Computed values

compound & space group & system & theory & remark & result \\
\hline
fluorine-passivated Si(100)-2×1 surface with a single F on every dimer atom & - & O atom (in C2H5O; bonded to C, and to Si of the surface) of reacted Si(OEt)4 (split into C6H15FO3Si (with F from the slab, with no bond to the surface) and C2H5O (on Si)), coverage = 0.85/nm2 & HSE06 ΔSCF on r2SCAN+rVV10 geometries & not checked against measurements; other products may be lower & core-level O 1s binding-energy shift (relative to O bonded to C and Si in gaseous Si(OEt)4) -0.24 eV \\
monoclinic ZrO2 & P21/c & chlorine substituting for oxygen adjacent to interstitial hydrogen, charge +1, spin 1/2, on the O site with 3 Zr at a mean 2.09 Å, about C1 symmetry, nucleus: Cl with 3 Zr at 2.44 to 2.64 Å and 4 O at 2.65 to 2.81 Å, part of the defect, 2.44 Å from the atom with the most spin & DD-PBE0 on HSE06 geometries & this charge is never the stable one & quadrupole coupling eQVzz/h of ³⁵Cl 10.6 MHz; net spin on the atom (in its Voronoi cell) 0.021 electrons \\
second intermediate in the aqueous cleavage of the Si-Si bond of SiF3-SiH2SiH3 (a cluster model of silicon) by OH⁻ & - & 3 further explicit waters, etchant at 1 mol/L, associative path; at this point: adduct & ωB97M-V/SMD//B3LYP-D4 & - & Si-Si Wiberg bond order (bond to the leaving group) 0.86; intrinsic atomic orbital charge on the central Si 1.67 e; intrinsic atomic orbital charge on the leaving Si 0.08 e; Si-O Wiberg bond order (new bond) 0.70 \\
zircon-type ZrSiO4 & - & missing silicon atom, charge 0, spin 1, about C1 symmetry, nucleus: O with 1 O at 1.20 Å and 2 Zr at 2.46 to 2.68 Å, 1.2 Å from the atom with the most spin & r2SCAN on HSE06 geometries & a lower, rearranged state exists; the state is in doubt; in a test radical the isotropic part was over 25% off the all-electron value & isotropic ¹⁷O hyperfine coupling a -46.6 MHz; axial ¹⁷O hyperfine coupling b (A∥ = a + 2b) 36.8 MHz \\
amorphous In-Ga oxide (In:Ga = 1:2) & - & O atom (bonded to 1 In and 2 Ga at 1.83 to 2.14 Å), defect-free, quenched sample 3 & LAK on r2SCAN geometries & such values missed their lab check; a learned potential made the glass & quadrupole coupling C_Q of ¹⁷O 4.63 MHz \\
clean Al(110) surface & - & recoil ejection of Al from the surface, Al given 5.462 eV along the outward surface normal, 11 Al-Al bonds to the rest of the surface, Δz = 1.28 Å below the highest atom, 0.90 nm² cell, 0 K, single run & r2SCAN molecular dynamics & - & rise of the Al (at 8.59 fs) 0.53 Å; rise of the Al (at 17.82 fs) 1.07 Å; rise of the Al (at 25.88 fs) 1.52 Å; rise of the Al (at 35.66 fs) 2.06 Å; rise of the Al (at 43.9 fs) 2.50 Å; rise of the Al (at 54.2 fs) 3.04 Å \\
α-cristobalite SiO2(101) with 4.9 single silanols per nm² & - & band of the bend of OH bonded to Hf and Si (one mode per cell) at the reacting site after the step O-H* + HfCp(NMe2)3 → O-Hf(NMe2)3* + CpH, 1.6 nm² cell & GGA-PBEsol & not checked against measurements; the product may have lower forms & infrared intensity (per cell, field normal to the surface) 20 km/mol \\
vitreous Zn2SiO4 & - & reaction Si-O + NH3 → Si-NH2 + H-O of one molecule with one Si-O bond, arithmetic mean across 3 typical bonds & PBE0-D3(BJ) on r2SCAN+rVV10 geometries & barely checked against measurements; a learned potential made the glass; probably about 0.2 eV too low, to judge by coupled cluster on molecules; the search is unsure in glasses with a metal; at some sites the attacked bond doesn't fully break; at some sites a higher saddle may lie on the way & transition-state energy (relative to the free gas and the empty glass) 2.00 eV \\
Ti_Co substitution at the Σ11 (113)[1-10] STGB in CaF2-type CoSi2 & - & with 1.07 solute atoms per square nanometre & GGA-PBEsol & not checked against measurements & segregation energy from the same sort of site in bulk CoSi2 (negative if bound) (most stable site) -1.20 eV \\
amorphous Ga-Zn oxide (Ga:Zn = 5:1) & - & H atom (neighbours Ga at 1.61 Å (which has 3 O); nearest O at 2.54 and 2.57 Å; H at 1.82 Å) at an O vacancy holding two H (charge +1; as two H on metals; the missing O was bonded to 2 Ga and 1 Zn; nearest metals Ga at 1.8 Å, Ga at 2.2 Å, Zn at 2.3 Å, Ga at 2.9 Å and Ga at 3.2 Å) & r²SCAN & a learned potential made the glass; the structure isn't a minimum in HSE06; this form is never the stable one in HSE06 & net s spin on the atom (in its PAW sphere) 0.087 electrons \\
MoN (molybdenum nitride) & Pnma & single additional Nb atom, occupying a Mo site after displacing its Mo atom & r²SCAN & - & Bader charge of Nb 1.80 e; magnetic moment of Nb 0 μB; relaxation volume 24.9 Å³; shortest Nb-N distance 2.15 Å; shortest Nb-Mo distance 2.68 Å \\
W-on-Zn substitutional defect near the amorphous HfO2/amorphous InGaZn4O7 heterointerface & - & z = 2.7 Å into amorphous InGaZn4O7, with z = 0 at interface 1 & TASK & one site in one model; shallow levels aren't counted; includes a wider rearrangement of the stack & stable charge across the gap of amorphous InGaZn4O7 4 e \\
orthorhombic antipolar ZrO2 (space group No. 61, Pbca) containing germanium on 3.12% and tin on 3.12% of its cation sites & - & fully relaxed, single Zr30GeSnO64 SQS & LDA & not checked against measurements & shortest edge of the pseudocubic cell 4.982 Å; middle edge of the pseudocubic cell 5.023 Å; longest edge of the pseudocubic cell 5.195 Å \\
amorphous InGaZnO4 slab bearing 6.9 OH per square nanometer of surface & - & band of the C-C stretch of CH3 bonded to C (mixed with the rock of CH3 bonded to C; the higher in wavenumber of 2 such; one mode per cell) at the reacting site before the step O-AlMe(OiPr)* + H2O → O-Al(OH)(OiPr)* + CH4 (earlier: AlMe2(OiPr) monomer binds at O-H and loses Me as CH4), 1.2 nm² per periodic cell & GGA-PBEsol & not checked against measurements; one small patch, and a learned potential made the glass; rough, from few k-points & infrared intensity (per cell, summed over both in-plane directions) 8.5 km/mol \\
amorphous Ga-Zn oxide (Ga:Zn = 1:5) & - & O atom (neighbours Ga at 1.80 Å (which has 4 O), Ga at 1.83 Å (4 O), Zn at 2.14 Å (3 O); 3.13 Å from the defect) at interstitial H (charge -1; as H on metal; nearest metals Zn at 1.6 Å, Zn at 1.8 Å, Zn at 3.1 Å, Zn at 3.2 Å and Ga at 3.3 Å) & HSE06 ΔSCF on r2SCAN geometries & not checked against measurements; a learned potential made the glass; usually not the lowest form at this charge; without the cell's charged background, about 0.2 eV higher per unit of positive charge & core-level O 1s binding-energy shift (relative to its element's mean in the defect-free film) 0.11 eV \\
yttrium in place of an tantalum atom in amorphous Ta75Si25 & - & site average & r²SCAN & not checked against measurements; a learned potential made the glass & substitution energy (against bulk Y and bulk Ta) 2.00 eV \\